FrLiPo in P4/nmm, no. 129, Pt(Li) center, 1 in 8 by PBEsol (remark: doubtful: the moment doesn't fit the electron count, so bands are partly filled on this k-mesh) → net spin magnetic moment per cell 0.850 μ_B, maximum local spin moment 0.323 μ_B
K2Li2ZrTe4 in C222, Sc substituting for Zr, 1 in 4 by HSE06 (remark: doubtful) → net spin magnetic moment per cell 1 μ_B
CoO6RuSr3 in R-3c, no. 167, Ta(Ru) center, 1 in 4 by HSE06 → net spin magnetic moment per cell 17 μ_B, maximum local spin moment 2.707 μ_B
Ge2O5Sr in P-1, no. 2, neutral Va(Sr) center, 48-atom cell by PBEsol → net spin magnetic moment per cell 2 μ_B, maximum local spin moment 0.347 μ_B
alpha-gallium sesquioxide in R-3c, no. 167, Au(Ga) center, 6.25% Au by LDA → net spin magnetic moment per cell 2 μ_B, maximum local spin moment 0.850 μ_B
Al5Mo2Ru in P4/mmm, no. 123, Fe(Ru) center, 1 in 4 by PBEsol (remark: doubtful) → net spin magnetic moment per cell 1.416 μ_B
hexagonal gadolinium indate, Ag(In) center, 1 in 6 by r²SCAN → net spin magnetic moment per cell 42 μ_B, maximum local spin moment 6.926 μ_B
Ag2O4SiZn in Pc, no. 7, Ru(Ag) center (site 2 of 2), 25% Ru by r²SCAN → net spin magnetic moment per cell 3 μ_B
AlGa4In3N8 in R3m, no. 160, neutral Va(Ga) center (site 2 of 4), 48-atom cell by r2SCAN+D4 → net spin magnetic moment per cell 3 μ_B, maximum local spin moment 0.615 μ_B
PbZrO3 in Pbam, Ga substituting for Pb (8-fold site), 1 in 8 by LDA → net spin magnetic moment per cell 1 μ_B, maximum local spin moment 0.708 μ_B
CaGa4O7 in C2/c, no. 15, C(O) center (site 1 of 4), 1 in 14 by PBEsol → net spin magnetic moment per cell 2 μ_B, maximum local spin moment 1.012 μ_B
F6NaRhSr in P312, no. 149, neutral O(i) center, 27-atom cell by OFR2 → net spin magnetic moment per cell 2 μ_B, maximum local spin moment 0.744 μ_B
calcium metavanadate (CaV2O6) in C2/m, no. 12, C(O) center (site 3 of 3), 1 in 18 by PBEsol → net spin magnetic moment per cell 1.998 μ_B
BeZn4Se3Te2 in Imm2, Li substituting for Zn (site 2 of 4), 1 in 12 by r²SCAN (remark: doubtful) → net spin magnetic moment per cell 0.167 μ_B, maximum local spin moment 0.030 μ_B
Cr4GeC2As in P-6m2, P substituting for C, 1 in 8 by r²SCAN (remark: doubtful) → net spin magnetic moment per cell 30.75 μ_B
wurtzite-derived magnesium germanium nitride, In(Ge) center, 1 in 8 by BLYP → net spin magnetic moment per cell 0.922 μ_B, maximum local spin moment 0.174 μ_B